compound & symmetry & theory & result & measured \\
\hline
ordered Ba0.5Sr2.5Al10Si2 & P4/mmm, no. 123 & r2SCAN & calculated density 3.12 g/cm3; formation energy ΔEcp relative to the most competing phases 38 meV per atom; cohesive energy 3.64 eV/atom; total DOS at the Fermi energy 0.32 per eV per atom & - \\
ScHf2Ti6N11 & C2/m, no. 12 & PBEsol & calculated density 6.42 g/cm3; total DOS at the Fermi energy 0.22 per eV per atom & - \\
ScCu14Al & Pmm2, no. 25 & r2SCAN & calculated density 8.18 g/cm3; formation energy ΔEcp relative to the most competing phases 51 meV per atom; cohesive energy 3.95 eV/atom; total DOS at the Fermi energy 0.40 per eV per atom & - \\
TaNbMoBAs & Cmcm, no. 63 & r2SCAN+rVV10 & calculated density 10.39 g/cm3; formation energy ΔEcp relative to the most competing phases 145 meV per atom; cohesive energy 6.63 eV/atom; total DOS at the Fermi energy 0.24 per eV per atom & - \\
BaLu2Te4 & R-3m & r2SCAN+rVV10 & calculated density 6.71 g/cm3; formation energy ΔEcp relative to the most competing phases 137 meV per atom; cohesive energy 4.68 eV/atom & - \\
Sr4Al6O13 & I-43m, no. 217 & r2SCAN+rVV10 & calculated density 3.24 g/cm3; formation energy ΔEcp relative to the most competing phases 54 meV per atom; cohesive energy 6.21 eV/atom & - \\
Er3SiSe2 & Immm, no. 71 & r2SCAN & calculated density 8.11 g/cm3; total DOS at the Fermi energy 0.26 per eV per atom & - \\
Cd2TeSe & P-4m2 & r2SCAN+rVV10 & calculated density 5.71 g/cm3; formation energy ΔEcp relative to the most competing phases 15 meV per atom; cohesive energy 2.57 eV/atom & - \\
SrZn15S16 & Pm, no. 6 & PBEsol & calculated density 4.11 g/cm3; formation energy ΔEcp relative to the most competing phases 36 meV per atom & - \\
Ni2SbTe2 & P6_3/mmc, no. 194 & r2SCAN & calculated density 7.56 g/cm3; formation energy ΔEcp relative to the most competing phases -36 meV per atom; cohesive energy 3.55 eV/atom; total DOS at the Fermi energy 0.44 per eV per atom & - \\
BiIrSe & Pmn21 & r2SCAN+rVV10 & calculated density 12.13 g/cm3; cohesive energy 4.57 eV/atom; total DOS at the Fermi energy 0.064 per eV per atom & BiIrSe (pyrite type, P213): density = 12.82 g/cm³ (298 K, ordered, X-ray density) \\
Sr6Ni3O11 & Immm, no. 71 & r2SCAN & calculated density 5.49 g/cm3; formation energy ΔEcp relative to the most competing phases 15 meV per atom; cohesive energy 5.08 eV/atom; total DOS at the Fermi energy 0.16 per eV per atom & - \\
Ti4V2Ga2Ge4C3 & C2/c, no. 15 & r2SCAN & calculated density 6.04 g/cm3; formation energy ΔEcp relative to the most competing phases 53 meV per atom; cohesive energy 5.40 eV/atom; total DOS at the Fermi energy 0.30 per eV per atom & - \\
RbSr2IO6 & R-3, no. 148 & r2SCAN & calculated density 4.86 g/cm3; formation energy ΔEcp relative to the most competing phases 32 meV per atom; cohesive energy 4.13 eV/atom & - \\
nickeline (NiAs) & P6_3/mmc, no. 194 & r2SCAN & calculated density 7.87 g/cm3; cohesive energy 4.05 eV/atom; total DOS at the Fermi energy 0.464 per eV per atom & density = 7.78 g/cm³ \\
NaLaY6Zr2N10 & P-6m2, no. 187 & r2SCAN & calculated density 5.85 g/cm3; cohesive energy 6.23 eV/atom & - \\